DFT results

* Hg6SeS5 (P1): DFT (LDA) direction-averaged hole mass m_h (harmonic mean) 0.900 mₑ, mixing energy relative to HgSe and HgS in the P3221 structure 3.319 meV atom⁻¹